First-principles data

| formula | space group | case | theory | lattice thermal conductivity along the a axis within a single 100 nm grain [W m-1 K-1] | intragranular κ_lat along the b axis (grain size 100 nm) [W m-1 K-1] | intragrain lattice thermal conductivity along c for a grain size of 100 nm [W m-1 K-1] |
|---|---|---|---|---|---|---|
| alumina | No. 12 | calculated at 300 K | r2SCAN | 6.5 | 10 | 9.1 |
| zinc thiogallate | No. 111 | calculated at 300 K | r2SCAN | 8.0 | 8.0 | 5.6 |
| KBa4Bi3O | I4/mcm | at 300 K | r²SCAN+rVV10 | 0.74 | 0.74 | 0.75 |
| BaMg2FeH8 | No. 164 | calculated at 300 K | r2SCAN | 4.8 | 4.8 | 2.3 |
| tin dioxide | No. 60 | calculated at 300 K | r2SCAN | 9.3 | 12 | 8.8 |
| CuAu2PS4 | No. 1 | calculated at 300 K | r2SCAN | 0.46 | 0.56 | 0.46 |
| Mg2MnTaO6 | P1 | at 300 K | r²SCAN+U | 4.7 | 4.5 | 4.8 |
| MgGa2Te4 | No. 111 | calculated at 600 K | r²SCAN+rVV10 | 2.3 | 2.3 | 1.1 |